crystal & symmetry & method & result \\
\hline
Ga$_2$Ni$_4$La$_2$Ba & C2/m & r2SCAN & cell volume per atom 20 Å3/atom \\
Rb2MnIr3O12 & R-3m & r2SCAN & Drude plasma frequency 1.89 eV; Fermi velocity v$_F$ (rms) 1.98 ×10⁵ m/s; bulk resistivity × electron mean free path 30.6 ×10⁻¹⁶ Ω m²; minimum plasma energy ħω_p 1.63 eV; largest intraband plasma frequency 2.01 eV; figure of merit ρλ along the optimal transport axis 27.3 ×10⁻¹⁶ Ω m² \\
Co$_3$ZrB & Pm$\bar{3}$m & r2SCAN & mean net atomic charge of Zr from Bader analysis 1.68 e; mean net atomic charge of Co from Bader analysis -0.37 e; mean net atomic charge of B from Bader analysis -0.57 e \\
Ti$_{10}$Sb$_7$ & P$\bar{3}$1m & r2SCAN & interband ε$_2$ at 0.5 eV 69; interband ε$_2$ at 0.75 eV 53; interband ε$_2$ at 1 eV 41; interband ε$_2$ at 1.25 eV 31; interband ε$_2$ at 1.5 eV 22; interband ε$_2$ at 2 eV 15 \\
YAsO4 & P21/c & r2SCAN & hole effective mass along the b axis 7.3 m_e; hole effective mass at 7° from the c* axis 15 m_e; effective hole mass along a direction 7° from the a axis 19 m_e \\
CaPdSb & P-6m2 & r2SCAN & real part of the dielectric function at 633 nm 12; imaginary relative permittivity (2nk) at 633 nm 3.4 \\
Rb$_2$PdN$_2$O$_4$Cl$_2$ & Cmce & r2SCAN & rate of change of the band gap with pressure -163 meV/GPa; computed dE_g/d ln V 2.50 eV; bulk modulus (K) 15.3 GPa \\
HfTeSe$_4$ & P2/m & HSE06 & computed min. direct gap 1.22 eV; computed energy gap including spin-orbit interaction 1.07 eV; computed lowest direct bandgap including spin-orbit interaction 1.07 eV \\
Ga$_3$Hf$_4$Sc$_2$N$_3$ & C2/c & r2SCAN & enthalpy of formation -1.3 eV per atom \\
ordered CaI$_{0.5}$Br$_{1.5}$ & P$\bar{3}$m1 & r2SCAN+rVV10 & I 5p orbital occupancy per atom 5.7; occupied I 5p band centre relative to the VBM -0.76 eV; Br 4p orbital occupancy per atom 5.7; occupied Br 4p band centre relative to the VBM -1.58 eV \\
AuCl3 & P21/c & r2SCAN+rVV10 & effective mass of electrons at an angle of 7° to the crystallographic a axis 1.3 m_e; electron effective mass along a direction 7° from the reciprocal axis c* 4.9 m_e; m$_e$*[010] 7.3 m_e \\
cubic FeKRb$_2$F$_6$ & - & r2SCAN+U & mean net atomic charge of Rb from Bader analysis 0.92 e; mean net atomic charge of K from Bader analysis 0.88 e; mean net atomic charge of Fe from Bader analysis 2.13 e; mean net atomic charge of F from Bader analysis -0.81 e \\
RuV$_{11}$ & Immm & r2SCAN & intensity reflection coefficient at 450 nm 53 %; intensity reflection coefficient at 550 nm 58 %; intensity reflection coefficient at 633 nm 57 %; intensity reflection coefficient at 650 nm 57 % \\
Sr3Ta2MoO9 & P-3m1 & r2SCAN+U & Ta 5d orbital occupancy per atom 2.6; DOS-weighted average of E − E$_F$ over occupied Ta 5d states -7.17 eV; Mo 4d orbital occupancy per atom 4.2; DOS-weighted average of E − E$_F$ over occupied Mo 4d states -5.04 eV; O 2p orbital occupancy per atom 5.1; DOS-weighted average of E − E$_F$ over occupied O 2p states -6.46 eV \\
C$_{11}$H$_{18}$N$_2$O$_2$ & P$\bar{1}$ & r2SCAN+rVV10 & rate of change of the band gap with pressure -86.0 meV/GPa; computed dE_g/d ln V 1.00 eV; computed rate of change of the minimum vertical gap with the natural logarithm of volume 0.63 eV; bulk modulus (K) 11.6 GPa \\
InFe$_2$Sc$_2$ & C2/m & r2SCAN & maximum spin moment within an atomic sphere 2.61 μB \\
W$_3$Bi$_{17}$O$_{34}$ & P1 & r2SCAN+U & NN W–O separation 1.76 angstrom; NN Bi–O separation 2.07 angstrom \\
Bi3TaO7 & C2221 & HSE06 & computed min. direct gap 3.53 eV; computed energy gap including spin-orbit interaction 3.00 eV; computed lowest direct bandgap including spin-orbit interaction 3.08 eV \\
ULa$_2$O$_6$ & Immm & r2SCAN shifted to the HSE06 gap & direct absorption onset at α = 1 μm⁻¹ 3.67 eV; computed absorption threshold measured from the band-gap energy 0.43 eV; direct absorption onset at α = 10 μm⁻¹ 3.97 eV; linear absorption coefficient (direct transitions, 589 nm) 0.00 per μm; ideal solar cell efficiency η (thickness L = 0.5 μm, direct absorption) 0.9 % \\
Sn$_4$Fe$_3$ & C2/m & r2SCAN & total magnetic moment per atom 0.0 μB/atom \\
C$_{22}$H$_{28}$MgN$_2$O$_{10}$ & P$\bar{1}$ & r2SCAN+rVV10 & NN H–O separation 0.98 angstrom; NN H–C separation 1.08 angstrom; NN C–O separation 1.26 angstrom; NN N–C separation 1.33 angstrom; minimum C–C interatomic distance 1.37 angstrom; NN Mg–O separation 2.02 angstrom \\
Fe$_2$PoCl$_8$ & C2/m & r2SCAN+U+rVV10 & m$_e$* 1.60 m_e \\
γ-MoCuO$_4$ & P$\bar{1}$ & r2SCAN & electron effective mass along a direction 40° from the reciprocal axis c* 2.2 m_e; effective mass of electrons at an angle of 26° to the crystallographic a axis 9.6 m_e \\
C$_8$H$_8$CuN$_{14}$O$_4$ & P2$_1$/c & r2SCAN+rVV10 & E_above_hull 261 meV atom⁻¹; cohesive energy 4.80 eV per atom; volumetric mass density 2.00 g/cm3 \\